Simulation summary

r2SCAN molecular dynamics predicts that a lattice O atom given an initial recoil energy in hafnium(IV) oxide (HfO$_2$) (monoclinic baddeleyite, a < b < c, β = 99°, PKA coordinated by 3 Hf, 192-atom supercell at 0 K, recoil direction about 3° from [100] and 34° from the direction to a bonded neighbor, impact parameter 1.1 Å to the O atom 2.8 Å ahead, single trajectory at a PKA energy of 27.1 eV) has an excess potential energy over the defect-free crystal at t = 313.71 fs of 13.05 eV and an excess potential energy over the defect-free crystal at t = 467.46 fs of 10.67 eV.
HSE06 on r2SCAN geometries predicts that a lattice S atom given an initial recoil energy in tungsten(IV) sulfide (WS$_2$) (2H, 3-fold W-coordinated, 168 atoms at 0 K, r2SCAN+rVV10 cell, knock-on direction ~3° off [11$\bar{2}$0], 47° off a bond direction, 0.2 Å miss distance to the S atom 3.2 Å downstream, E$_{PKA}$ = 24.8 eV, one trajectory) (remark: not checked against measurements) has a trajectory's peak potential energy above that of the defect-free crystal of 21.28 eV.
r2SCAN molecular dynamics predicts that a recoiling O atom in MgO in Fm-3m (bonded to 6 Mg, 184-atom cell at 0 K, kicked along [0.63 1 -0.58], 40° from pointing at a bonded neighbour, on a line that passes 0.9 Å from the Mg atom 3.5 Å ahead, one trajectory after a recoil of 81 eV) has an excess potential energy over the defect-free crystal at t = 28.02 fs of 37.13 eV, an excess potential energy over the defect-free crystal at t = 41.76 fs of 48.65 eV, an excess potential energy over the defect-free crystal at t = 61.56 fs of 51.40 eV, an excess potential energy over the defect-free crystal at t = 93.65 fs of 45.46 eV, an excess potential energy over the defect-free crystal at t = 138.86 fs of 35.52 eV and an excess potential energy over the defect-free crystal at t = 209.22 fs of 28.92 eV.
r2SCAN molecular dynamics gives a recoiling Te atom in Sb2Te3 (tetradymite structure, bonded to 3 Sb, 140-atom cell at 0 K, at r2SCAN+rVV10's lattice, kicked along [0.93 -1 0.07 0.06], 19° from pointing at a bonded neighbour, on a line that passes 1.0 Å from the Sb atom 2.8 Å ahead, one trajectory after a recoil of 18.8 eV) an excess potential energy over the defect-free crystal at t = 78.15 fs of 7.30 eV, an excess potential energy over the defect-free crystal at t = 116.8 fs of 9.21 eV, an excess potential energy over the defect-free crystal at t = 176.03 fs of 9.68 eV, an excess potential energy over the defect-free crystal at t = 263.9 fs of 11.27 eV, an excess potential energy over the defect-free crystal at t = 391.4 fs of 9.90 eV and an excess potential energy over the defect-free crystal at t = 586.4 fs of 8.21 eV.
r2SCAN molecular dynamics gives a lattice N atom given an initial recoil energy in trisilicon tetranitride (Si$_3$N$_4$) (β-Si$_3$N$_4$ structure, on a threefold axis, 3-fold coordinated by Si, 182-atom supercell at 0 K, PKA direction about 3° off a bond axis, pointing toward that neighbour, 3° from the nearest bond direction, 87° from the c axis, impact parameter 0.1 Å with the Si atom 1.7 Å ahead, single trajectory at a PKA energy of 51.4 eV) an excess potential energy over the defect-free crystal at t = 26.03 fs of 23.05 eV, an excess potential energy over the defect-free crystal at t = 39.06 fs of 35.41 eV, an excess potential energy over the defect-free crystal at t = 58.71 fs of 40.99 eV, an excess potential energy over the defect-free crystal at t = 89.22 fs of 35.78 eV, an excess potential energy over the defect-free crystal at t = 130.96 fs of 32.62 eV and an excess potential energy over the defect-free crystal at t = 196.8 fs of 26.97 eV.
r2SCAN molecular dynamics gives a recoiling N atom in BN (hexagonal BN structure, bonded to 3 B, 192-atom cell at 0 K, at r2SCAN+rVV10's lattice, kicked about 3° off [10-10], 57° from pointing at a bonded neighbour, on a line that passes 0.1 Å from the B atom 2.9 Å ahead, one trajectory after a recoil of 32.6 eV) an excess potential energy over the defect-free crystal at t = 27.13 fs of 24.46 eV, an excess potential energy over the defect-free crystal at t = 38.39 fs of 23.43 eV, an excess potential energy over the defect-free crystal at t = 58.36 fs of 20.22 eV, an excess potential energy over the defect-free crystal at t = 88.23 fs of 18.48 eV, an excess potential energy over the defect-free crystal at t = 131.4 fs of 16.93 eV and an excess potential energy over the defect-free crystal at t = 195.87 fs of 14.81 eV.
PBEsol on r2SCAN geometries gives a lattice O atom given an initial recoil energy in indium gallium zinc oxide (InGaZnO$_4$) (layered, ordered Ga/Zn sites, lattice constants b < a < c, 2 Ga + 2 Zn neighbours, 182 atoms, T = 0 K, PKA direction [0.54 1 0.46], 52° from the nearest bond direction, impact parameter 1.1 Å on the In atom 4.6 Å along the path, single run with E$_{PKA}$ = 14.3 eV) (remark: not checked against measurements; may be off, as a trajectory didn't conserve energy well; may depend on the k-points and the cell's size) a trajectory's peak potential energy above that of the defect-free crystal of 9.80 eV.
r2SCAN molecular dynamics predicts that a lattice O atom given an initial recoil energy in disilicon dinitride oxide (Si$_2$N$_2$O) (single 22.6 eV recoil event, 200-atom sinoite supercell with a > b > c at 0 K, struck atom 2-fold coordinated by Si, momentum along [-0.39 1 -0.21], at 48° to the direction of a bonded atom, initial line of flight passing 0.6 Å from the N atom 2.6 Å ahead) has an excess potential energy over the defect-free crystal at t = 27.6 fs of 13.02 eV, an excess potential energy over the defect-free crystal at t = 41.95 fs of 18.11 eV, an excess potential energy over the defect-free crystal at t = 63.44 fs of 16.11 eV, an excess potential energy over the defect-free crystal at t = 92.28 fs of 16.74 eV, an excess potential energy over the defect-free crystal at t = 138.72 fs of 15.29 eV and an excess potential energy over the defect-free crystal at t = 210.78 fs of 14.57 eV.
r2SCAN molecular dynamics predicts that a lattice Sb atom given an initial recoil energy in gallium(III) antimonide (GaSb) in No. 216 (primary knock-on atom with 4 bonds to Ga, given 13.1 eV of kinetic energy along [1 0.08 0.09], 55° from head-on with a bonded neighbor, aimed 1.6 Å wide of the Ga atom 4.8 Å ahead, one 144-atom simulation at 0 K) has an excess potential energy over the defect-free crystal at t = 76.78 fs of 7.49 eV, an excess potential energy over the defect-free crystal at t = 116.12 fs of 9.11 eV, an excess potential energy over the defect-free crystal at t = 176.12 fs of 10.25 eV, an excess potential energy over the defect-free crystal at t = 258.62 fs of 10.24 eV, an excess potential energy over the defect-free crystal at t = 386.12 fs of 9.27 eV and an excess potential energy over the defect-free crystal at t = 573.62 fs of 8.44 eV.
RPBE on r2SCAN geometries predicts that a recoiling P atom in InP in F-43m (bonded to 4 In, 144-atom cell at 0 K, kicked about 3° off [100], 52° from pointing at a bonded neighbour, on a line that passes 1.9 Å from the In atom 4.5 Å ahead, one trajectory after a recoil of 10.9 eV) (remark: not checked against measurements) has a trajectory's peak potential energy above that of the defect-free crystal of 8.73 eV.
HSE06 on r2SCAN geometries gives a recoiling S atom in MoS2 (2H polytype, bonded to 3 Mo, 150-atom cell at 0 K, at r2SCAN+rVV10's lattice, kicked along [0.8 -1 0.2 -0.14], 60° from pointing at a bonded neighbour, on a line that passes 1.4 Å from the S atom 2.8 Å ahead, one trajectory after a recoil of 13.1 eV) (remark: not checked against measurements) a trajectory's peak potential energy above that of the defect-free crystal of 10.81 eV.
r2SCAN molecular dynamics gives a lattice Se atom given an initial recoil energy in tungsten(IV) selenide (WSe$_2$) (2H polytype, coordinated by 3 W, 150-atom supercell, T = 0 K, r2SCAN+rVV10 lattice parameters, recoil direction about 3° from [000$\bar{1}$] and 128° from the direction to a bonded neighbor, impact parameter 0.2 Å with the W atom 4.9 Å ahead, single trajectory at a recoil energy of 46.9 eV) an excess potential energy over the defect-free crystal at t = 61.81 fs of 17.97 eV, an excess potential energy over the defect-free crystal at t = 91.16 fs of 24.24 eV, an excess potential energy over the defect-free crystal at t = 137.36 fs of 32.88 eV, an excess potential energy over the defect-free crystal at t = 205.96 fs of 22.33 eV, an excess potential energy over the defect-free crystal at t = 310.37 fs of 22.99 eV and an excess potential energy over the defect-free crystal at t = 465.27 fs of 22.30 eV.
PBEsol on r2SCAN geometries gives a recoiling As atom in AlAs in F-43m (bonded to 4 Al, 144-atom cell at 0 K, kicked about 3° off [111], 68° from pointing at a bonded neighbour, on a line that passes 2.1 Å from the Al atom 4.2 Å ahead, one trajectory after a recoil of 14.3 eV) (remark: not checked against measurements) a trajectory's peak potential energy above that of the defect-free crystal of 10.48 eV.
HSE06 on r2SCAN geometries gives a lattice Ga atom given an initial recoil energy in gallium monophosphide (GaP) in No. 216 (E$_{recoil}$ = 11.9 eV, single run, T = 0 K, N = 144 atoms, CN = 4 (P), PKA direction [0.34 0.92 -1], 49° off the PKA→P bond vector, impact parameter b = 1.0 Å to Ga 3.7 Å ahead) (remark: not checked against measurements) a trajectory's peak potential energy above that of the defect-free crystal of 9.60 eV.
DFT (r2SCAN) gives a lattice Si atom given an initial recoil energy in silicon(IV) oxide (SiO$_2$) (low-quartz structure, supercell of 180 atoms at 0 K, struck atom bound to 4 O and launched with 35.7 eV along [-0.06 -0.94 1 0.29], 48° from the vector to a bonded atom, O at forward distance 1.1 Å and lateral offset 1.2 Å, one simulation) (remark: not checked against measurements) a trajectory's peak potential energy above that of the defect-free crystal of 29.33 eV.
PBEsol on r2SCAN geometries gives a recoiling Ga atom in InGaAs2 (CuAu-ordered zinc blende structure, bonded to 4 As, 144-atom cell at 0 K, kicked along [-0.41 -1 -0.02], 41° from pointing at a bonded neighbour, on a line that passes 1.3 Å from the As atom 4.7 Å ahead, one trajectory after a recoil of 24.8 eV) (remark: not checked against measurements) a trajectory's peak potential energy above that of the defect-free crystal of 16.04 eV.